* TiNbOs(001) in Cmcm: r²SCAN surface energy per unit area 2.70 J m-2
* TiSb2 in I4/mcm, (211) surface: r²SCAN surface energy per unit area 0.95 J m-2